zinc-blende GaAs [F-43m], N on As's site next to a vacancy of Ga, charge -2, spin 1/2, about C1 symmetry, nucleus: Ga with 4 As at 2.44 to 2.47 Å, 2.44 Å from the atom with the most spin | HSE06 | spin density integrated over the atom's Voronoi cell: 0.009 electrons | atomic s spin population ρ$_s$ (PAW sphere): -0.002 electrons | PAW-sphere p spin population of the atom: 0.001 electrons | N$_d$↑ − N$_d$↓ in the atom's PAW sphere: 0.005 electrons
regular In-O bonding site near the all-amorphous interface of Al$_2$O$_3$ on In$_3$GaZn$_2$O$_8$, 1.7 Å into the amorphous In3GaZn2O8 from interface 1, total charge 0, reaction: In-O + H2 → In-H + H-O | r²SCAN (remark: one path at one site in one model; may include a change elsewhere in the stack; not checked against measurements) | activation barrier in the forward direction: 0.51 eV
tetragonal Al$_3$Nb [I4/mmm], cleavage along the (100) plane, D022 structure | r²SCAN (remark: this method missed its lab check; leaves out plastic flow and lattice trapping) | Griffith fracture toughness K_Ic (min. over crack front orientations): 1.07 MPa m^0.5 | maximum Griffith mode-I fracture toughness over crack-front directions: 1.09 MPa m^0.5
CF3C(O)CCO adsorbed on Ir(211) | rev-vdW-DF2 | minimum adsorbate–surface O–Ir distance: 2.10 Å | minimum adsorbate–surface C–Ir distance: 2.01 Å | r$_{max}$(O–C), adsorbate-internal bonds: 1.27 Å | longest C-C bond length in the adsorbate: 1.53 Å | r$_{max}$(C–F), adsorbate-internal bonds: 1.35 Å
adlayer of N(CH$_3$)$_3$ on the Al termination of Al$_3$Ta(110), 1.4 nm² cell | r2SCAN+rVV10//rev-vdW-DF2 (remark: not checked against measurements) | mean adsorption energy per adsorbate at 0.7 per nm² (negative values mean binding): -1.17 eV | mean adsorption energy per adsorbate at 1.4 per nm² (negative values mean binding): -1.11 eV | mean adsorption energy per adsorbate at 2.2 per nm² (negative values mean binding): -1.04 eV | mean adsorption energy per adsorbate at 2.9 per nm² (negative values mean binding): -0.87 eV
single F adatom on a freestanding 1T-ZrS$_2$ monolayer | dielectric-dependent range-separated hybrid r2SCAN (remark: depends on the cell's size; the same atoms are lower as another defect; one charge is never the lowest in HSE06 (negative U); such values missed their lab check) | (+1/0) thermodynamic transition level above the valence band edge: 0.88 eV | donor ionization energy (+1/0): 1.98 eV | charge-state transition energy E(+1/0) on the absolute vacuum scale: -6.63 eV
glassy InGaZnO$_4$, Zn atom (bonded to 5 O at 2.02 to 2.15 Å), defect-free, quenched sample 5 | LAK on r2SCAN geometries (remark: such values missed their lab check; a learned potential made the glass) | C_Q (e²qQ/h) of ⁶⁷Zn: 4.3 MHz
hcp Ru(0001) / about 10 Å of melt-quenched TiN / hcp Ru(0001) junction, the lowest in energy of 3 small samples, listed from the bottom up, close-packed rows parallel | r²SCAN (remark: this method missed its lab check; a learned potential made the glass) | lowest unrelaxed work of separation among the cuts: 4.15 J m⁻² | relaxed W$_{sep}$, weakest rigid-cut plane: 2.00 J m⁻² | rigid W$_{sep}$ at the lower Ru/TiN interface: 4.62 J m⁻² | rigid W$_{sep}$ between the TiN and the upper Ru: 4.15 J m⁻²
CBrI + H channel of gas-phase CHBrI dissociation | B2GP-PLYP-D3(BJ)//ωB97X-D3(BJ) (remark: not checked against measurements) | bond dissociation energy at 0 K: 3.81 eV
acac* → CH$_3$CCHC(CH$_3$)O* + O* reaction on cobalt/silicon-terminated CoSi(100), acac: acetylacetonate | harmonic transition-state theory on r2SCAN+rVV10//rev-vdW-DF2 (remark: the same calculation in rev-vdW-DF2 missed its lab check on barriers; the barrier may be too low, as DFT didn't follow the whole path; the slab's lower magnetic state isn't used) | 200 °C forward rate constant, log10(k/s⁻¹): 3.3 | 300 °C forward rate constant, log10(k/s⁻¹): 4.8 | 400 °C forward rate constant, log10(k/s⁻¹): 5.9 | log10 of the reverse rate constant in s⁻¹ at 300 °C, per site at unit coverages: 4.2
NF$_3$ on the bare ruthenium (0001) surface, coverage 0.99 per nm², reacted: split into N (on Ru) and 3 × F (on Ru), 3 F-N bonds opened | r2SCAN+rVV10 (remark: this method missed its lab check; other products may be lower) | E$_{ads}$ for reactive adsorption from the gas phase (negative if exothermic): -7.22 eV
amorphous oxide with a metal composition of In:Ga:Zn = 2:2:1, O atom (bonded to 1 In, 1 Ga and 1 Zn; 3.86 Å from the defect) at interstitial H (charge +1; as a hydroxyl; nearest metals Ga at 2.4 Å, In at 2.5 Å, Ga at 2.5 Å, Zn at 2.6 Å and Ga at 2.9 Å) | LAK on r2SCAN geometries (remark: such values missed their lab check; a learned potential made the glass) | oxygen-17 quadrupolar coupling C_Q: 4.48 MHz
NiAl [Pm-3m], (4 4 -1) surface, unreconstructed, vicinal to (110), second lowest-energy edge termination in PBEsol at midway chemical potentials, whose least coordinated atom is Ni with 7 neighbours, with 0.5 fewer Al atoms per period than the crystal and its terraces would have | RPBE on rescaled PBEsol geometries (remark: not checked against measurements) | vacuum work function: 4.5 eV
α-cristobalite SiO2(101) with 4.9 single silanols per nm², reaction O-SiH2(NEt2)* + H → O-SiH2(NEtCHMe)* + H2 (hydrogen abstraction by a radical; following O-H* + SiH2(NEt2)2 → O-SiH2(NEt2)* + HNEt2; the grafted Si is bonded to one O of the surface), 1.63 nm² cell | HSE06-D3(BJ)//r2SCAN+rVV10 with a CCSD(T) cluster correction (remark: not checked against measurements) | forward barrier from the adsorbed state: 0.16 eV | ΔE$_{TS}$ (vs. separated reactants): 0.31 eV | E(TS) − E(adsorbed products): 0.72 eV | overall kinetic barrier (largest E$_{later}$ − E$_{earlier}$ over all pairs of states, counting desorption): 0.31 eV
AlN(10$\bar{1}$0) terminated by Al–NH$_2$ and N–H groups (one per surface Al and N, respectively), reaction N-AlMeCl* + H → N-AlCl(CH2)* + H2 (hydrogen abstraction by a radical; following N-H* + AlMe2Cl → N-AlMeCl* + CH4; the grafted Al is bonded to one N and one NH2 of the surface), 0.93 nm² cell | RPBE//r2SCAN+rVV10 (remark: not checked against measurements; no other adsorption site was searched) | reactant E$_{ad}$ (negative for exothermic adsorption): 0.10 eV
amorphous Si2N2O with 1.7 NH2, 3.4 OH and 3.4 NH per nm², reaction N-H* + SiH3Me → N-SiH2Me* + H2 (SiH3Me = methylsilane), 1.18 nm² cell, gas at 10 Pa | transition-state theory on r2SCAN+rVV10 (remark: this method missed its lab check on sticking probabilities; its edge-sharing tetrahedra may be unusually reactive; one patch of a glass that a learned potential made; the slab has a lower form; with estimated vibrations) | log₁₀ of the Arrhenius prefactor for the surface reaction starting from the adsorbed state, in s⁻¹, at 250 °C: 10.9 | decadic logarithm of the rate coefficient in s⁻¹ for reaction out of the adsorbed state at 250 °C: -3.1
amorphous InGaO_x (In/Ga = 1/5), Ga atom (bonded to 5 O; 3.46 Å from the defect) at interstitial H (charge +1; as a hydroxyl; nearest metals Ga at 2.3 Å, Ga at 2.6 Å, Ga at 2.6 Å, Ga at 2.7 Å and Ga at 2.9 Å) | HSE06 on r2SCAN geometries (remark: such values missed their lab check; a learned potential made the glass) | ⁷¹Ga C_Q: 22.4 MHz
polar orthorhombic (Pca21) ZrO2 with Al on 3.12% of the cation sites and F on 1.56% of the anion sites, stress-free, one quasi-random Zr31AlO63F cell | r²SCAN (remark: not checked against measurements) | average ion-clamped dielectric constant ε$_∞$: 4.95
α-PbO$_2$-type (TiO$_2$)_8 cell with 2 Ti → Te, one quasi-random cell, stress-free | HSE06 on r2SCAN+rVV10 geometries (remark: the same calculation in r2SCAN+rVV10 missed its lab check; these methods wrongly put other TiO2 phases below rutile; the α-PbO2-type cell's phonons weren't tested) | energy relative to rutile: -46.9 meV per formula unit
gas-phase ion-pair formation e⁻ + Cu(OH)(Me-amd) → Cu(Me-amd)⁺ + OH⁻ + e⁻, Me-amd: N,N'-dimethylacetamidinato | PBE0-D3(BJ)//ωB97X-D3(BJ) (remark: not checked against measurements) | 0 K thermochemical limit for the reaction: 8.40 eV
4H-SiC, F at the C position ($\mathrm{F_{C}}$), 4H polytype, hexagonal (h) C site, neutral, 1 unpaired electron, F relaxed off the site, averaged over directions | r2SCAN + T-matrix and Boltzmann transport (remark: this method missed its lab check; leaves out scattering by the defect's spin or reorientation; may not be converged in the phonon mesh; rough, as a distortion around the defect is nearly unstable) | critical defect concentration for a 10% drop in κ$_L$ at 300 K: 1.8e+18 cm^-3 | critical defect concentration for a 50% drop in κ$_L$ at 300 K: 3.7e+19 cm^-3
GaN, interstitial F ($\mathrm{F_{i}}$), charge -1, C3v symmetry, local vibrational mode: the 3rd highest of 4 found about its light atoms, 2-fold degenerate, in a phonon gap | r²SCAN (remark: further local modes may be missing) | mode kinetic energy fraction on N at 2.43 Å from the defect F atom (lower value of 2 such neighbors): 0.02
an O vacancy near the interface of SiO2 on 4H-SiC(11-20), 4.0 Å into the amorphous SiO2 from interface 2, at a site bonded to 2 Si | r²SCAN (remark: one site in one model; one charge is only metastable; not converged with the cell's size; the same calculation in HSE06 missed its lab check) | thermodynamic charge-state transition energy (+1/0) measured from the valence band top of 4H-SiC: -0.03 eV
gaseous GeMe(OMe)3⁻, doublet, anion of: trimethoxy(methyl)germane | ωB97X-D3(BJ) (remark: the ion is at best metastable) | min Hirshfeld ρ$_{spin}$(OMe) over individual ligands: 0.03 | maximum Hirshfeld spin population on a single methoxide ligand: 0.19
the reaction SiH3Br* → SiH3* + Br* on Si-terminated C54-TiSi2(111) precovered with 17.6 Si per nm², 1.36 nm² cell | harmonic transition-state theory on optB88-vdW//rev-vdW-DF2 (remark: the same calculation in rev-vdW-DF2 missed its lab check on clean surfaces' barriers; the layer has a lower arrangement that the search missed; the surface itself rearranges; counts from the reactant's rearranged layer; the search may have missed a lower arrangement of the layer) | log10 of the reactive sticking coefficient at 300 °C: -1.5
organosilicate glass (SiCOH) with 25% of its bridges as Si-CH$_2$-Si (Si$_{32}$C$_{16}$O$_{48}$H$_{32}$ model), one triplet O2 molecule | PBE0-D3(BJ) on r2SCAN+rVV10 geometries (remark: not checked against measurements; the glass is a bond-switching model; the search can miss sites where the gas takes an electron or reacts) | energy barrier for permeation from the gas phase to the highest saddle point on the most favourable path through the glass, median across 5 simulation cells: 0.51 eV | migration barrier from the lowest-energy site to the highest saddle point on the most favorable path through the glass, median across 5 simulation cells: 0.73 eV
Si-terminated fluorite NiSi2(111) / one sheet of graphene / Si-terminated fluorite NiSi2(111) junction, listed from the bottom up, matched at 3:7:3 surface cells, strained by up to 0.7%, each crystal's close-packed rows turned from the last one's by 11° then 11°, the two leads aligned, taking the sheet's zigzag rows | r2SCAN+rVV10 (remark: an idealized interface) | interlayer spacing (between the graphene and the upper NiSi2): 3.37 Å | shortest C-Si distance (between the graphene and the upper NiSi2): 3.41 Å
wet-etch step in which HF and H$_3$O⁺ in water jointly break the Y-O bond of the Y$_2$O$_3$ cluster model YF$_2$(H$_2$O)-OY(OH)$_2$(H$_2$O), 3 further explicit waters, etchant at 1 mol/L, its parts already together, a path on which the metal first binds the new group | ωB97M-V/SMD//B3LYP-D4 (remark: this method missed its lab check; the change with temperature is unreliable; the metal has fewer neighbors than in many solids, so may react far more easily than its film; the metal may hold too few waters; ωB97M-V's barriers on metals are below measured ones; forms with a further bridge, which can be much lower, were left out) | free energy of activation ΔG$_{act}$ (80 °C, max. rise from reactants or any prior minimum): 44.2 kJ/mol | log10 of the Eyring rate constant per bond (s⁻¹) at 80 °C and 1 M preassociated etchant: 6.3
gaseous RuF3⁺, triplet, cation of: ruthenium trifluoride | ωB97M-V//ωB97X-D3(BJ) (remark: the singlet is spin-contaminated, so the true gap is probably about twice this; a ground state's spin is unsure) | electronic energy of the singlet state with respect to the triplet state: 0.36 eV
cobalt solute at the Σ11[1$\bar{1}$0](113) symmetrical tilt grain boundary in face-centered cubic rhodium, one solute atom per 0.84 nm² | r²SCAN (remark: not checked against measurements) | free surface segregation energy E$_{seg}$ (bulk Rh substitutional reference, most stable site on either fracture surface, exothermic negative): -0.23 eV
the gas-phase ligand exchange SnCl2 + Si2H6 → SnHCl + SiH3SiH2Cl | ωB97X-D3(BJ) | length of the first reactant's tin–chlorine bond undergoing reaction: 2.35 Å | Sn–Cl Mayer bond order in the first reactant (reacting bond): 1.01 | Hirshfeld atomic charge on tin in reactant 1: 0.49 e | length of the reacting Si–H bond in the second reactant: 1.49 Å | MBO of the reacting Si–H bond in reactant 2: 0.95 | Hirshfeld atomic charge of Si at the reaction center in reactant 2: 0.2 e
otherwise Br-covered Si(001) with a (2×1) reconstruction, reaction Ge2H6(g) → GeH3* + GeH3* (dissociative adsorption) at the two atoms of one dimer (bare Si and bare Si), 2.36 nm² cell | r2SCAN+rVV10 | difference in zero-point energy between the transition state and the adsorbed state: 0.02 eV | zero-point correction to E$_{TS}$, with the separated reactants as the zero of energy: 0.03 eV | ΔE$_{ZPE}$ of adsorption, prior to reaction: 0.01 eV | zero-point correction to ΔE$_{rxn}$, from the separated reactants to the product: 0.07 eV